{"compound": "(10-10)-oriented hexagonal close-packed metallic silver surface", "system": "12.3 Å film", "method": "PBE", "remark": "doubtful: it includes the strain energy of another functional's geometry", "surface energy [J/m²]": 0.8, "expt.": "Ag (Fm-3m): mean surface energy = 1.14 J/m²"}
{"compound": "(100)-oriented monoclinic gallia surface", "system": "6.0 Å film", "method": "PBEsol+D3", "remark": "doubtful: it includes the strain energy of another functional's geometry", "surface energy [J/m²]": 0.8}